## Ga4Ni2Co5Nb4 (I-42m, No. 121)
DFT (r2SCAN) results
magnetic moment: 0.44 μB/atom

## Ba3UO6 (Fm-3m)
hybrid DFT (HSE06) results
calculated electronic band gap: 4.02 eV

## CrFeCu2S4 (P1, No. 1)
DFT (r2SCAN) results
V/N: 17.4 Å³/atom

## Rh5Fe2Sc (I4/mmm, No. 139)
DFT (PBE) results
E_form: -0.32 eV atom⁻¹

## OsSr2NaO6 (P2_1/c, No. 14)
DFT (r2SCAN) results
E_form: -2.19 eV atom⁻¹

## Fe2CoNi (Fm-3m)
DFT (PBE) results
magnetic moment: 2.01 μB/atom

## BiTl2Pd5 (P4/mmm, No. 123)
DFT (r2SCAN) results
V/N: 18.2 Å³/atom

## BiSbO3 (R-3, No. 148)
DFT (r2SCAN) results
E_form: -1.24 eV atom⁻¹

## AgRbC2 (P4_2/mmc, No. 131)
DD-RSH-CAM with spin-orbit coupling results
calculated electronic band gap: 5.19 eV

## AlMgScH8 (P2, No. 3)
DFT (r2SCAN) results
E_form: -0.20 eV atom⁻¹

## LiNaKP (F-43m, No. 216)
DFT (r2SCAN) results
E_form: -0.45 eV atom⁻¹

## Ni3O4(OH)2 (P-1)
DFT (r2SCAN) results
crystal density: 4.72 g/cc
decomposition energy (negative if stable): 44 meV per atom
cohesive energy: 4.23 eV atom⁻¹